## ordered In$_{0.25}$Ga$_{0.25}$Sc$_{0.5}$N [P3m1, no. 156], $\mathrm{Sc_{i}}^{0}$, 32-site supercell
DFT-r2SCAN results
largest displacement of a host atom: 1.795 Å

## ordered HfSSe$_{0.5}$Te$_{0.5}$ [P3m1, no. 156], $\mathrm{Te_{i}}^{0}$, 24-site supercell
r²SCAN+D3(BJ) results
largest displacement of a host atom: 1.367 Å

## MgI2O6 [P3], neutral Li interstitial, 27-atom cell
PBE+D3(BJ) results
largest displacement of a host atom: 1.972 Å

## ordered AlP$_{0.75}$As$_{0.25}$ [R3m, no. 160], $\mathrm{Al_{i}}^{0}$, 48-site supercell
DFT-PBEsol results
largest displacement of a host atom: 0.190 Å

## TaNbN2 [P-3m1], neutral B interstitial, 32-atom cell
DFT-PBEsol results
largest displacement of a host atom: 1.507 Å

## ordered Ge$_{0.25}$Si$_{0.75}$O$_{2}$ [C2, no. 5], $\mathrm{F_{i}}^{0}$, 24-site supercell
DFT-PBEsol results
largest displacement of a host atom: 0.621 Å

## In2CS [R3m], neutral In vacancy (4-fold site), 28-atom cell
DFT-PBE results
largest displacement of a host atom: 0.387 Å

## Ti$_{2}$MoSi$_{6}$ [C222, no. 21], $\mathrm{O_{i}}^{0}$, 36-site supercell
DFT-r2SCAN results
largest displacement of a host atom: 0.344 Å